First-principles data

Crystal  Symmetry  Case  Theory  Remark  E_surf [J m⁻²]
Mg2ZnO3  P-3m1  (10-10) surface, 7.8 Å film  MACE-MPA-0 (machine-learned potential)  -  2.3
C54-titanium disilicide(100) surface  -  3.6 Å thick film  PET-OMAD-S (machine-learned potential)  -  2.2
copper(II) oxide(101) surface  P4₂/mmc, tetragonal  7.6 Å thick film  PBEsol  -  0.7
ZrTi₂N₂O(110) surface  I4mm, tetragonal  6.6 Å thick film  r2SCAN  -  1.3
BaAl2Si2  Pnma  (010) surface, 4.3 Å film  WC  doubtful: it includes the strain energy of another functional's geometry  0.9
AuCuSn₂(101̄0) surface  P3̄m1, trigonal  14.7 Å thick film  optB88-vdW  doubtful: it includes the strain energy of another functional's geometry  0.9
Pb2SSe  P4/mmm  (110) surface, 12.0 Å film  LDA  doubtful: it includes the strain energy of another functional's geometry  0.4
Sc2Co  I4/mcm  (101) surface, 8.4 Å film  PBE  -  1.3